Crystal, Symmetry, System, Method, Remark, Result
Al1 Au2 Ca1, "P6₃/mmc, No. 194", "Hf replacing Ca, sublattice concentration 1/8", optB86b-vdW, doubtful: it includes the strain energy of another functional's geometry, substitution energy 0.79 eV
Fr1 Po2 Y1, "P6₃/mmc, No. 194", -, PBEsol, -, bulk modulus 26 GPa
HfZrBi, I4mm, "(110) surface, 5.3 Å film", HSE06, -, work function 3.92 eV
WO3, P4/nmm, "Fe substituting for W, 25% Fe", PBEsol, doubtful: two programs disagree under PBEsol, reflectance at 589 nm 23.80 %; refractive index at 589 nm 2.426; extinction coefficient at 589 nm 0.999; refractive index at 193 nm 0.634; extinction coefficient at 193 nm 1.367
Al1 Mo4 Nb2 Ti1, "R3̄m, No. 166", "(101̄0) facet, d_slab = 6.5 Å", SCAN+rVV10, -, density of states within about 0.2 eV of the Fermi level 1.099 states/eV per atom
As1 Br6 Cd1 Tl1, "P312, No. 149", "(112̄0) facet, d_slab = 13.9 Å", LDA, doubtful: it includes the strain energy of another functional's geometry, surface energy 0.27 J/m²
C1 Cr3 N1, "Cmcm, No. 63", -, PBEsol, -, density of states within about 0.2 eV of the Fermi level 0.906 states/eV per atom; shear modulus (Hill average) 144.6 GPa; Young's modulus (Hill average) 381.1 GPa; Poisson's ratio (Hill average) 0.318; longitudinal speed of sound in a polycrystal 8.753 km/s; transverse speed of sound in a polycrystal 4.521 km/s
Au4 Pt1 Y5, "P4/mmm, No. 123", "(1 0 1) facet, d_slab = 10.4 Å", r²SCAN, -, work function 3.57 eV
C1 Hf2 Rh6, "Fm3̄m, No. 225", -, HSE06, doubtful: it includes the strain energy of another functional's geometry, formation energy -0.92 eV per atom
Zr4NbC5, R-3m, -, r²SCAN, -, formation energy -1.00 eV per atom
Sc3 Si3 Sn2, "P6̄2m, No. 189", -, r²SCAN, -, theoretical band gap 0.00 eV
InGa3AlN5, R3m, "neutral Ga vacancy (site 1 of 3), 40-atom cell, from the pure elements", MACE-MPA-0 (machine-learned potential), -, formation energy 6.71 eV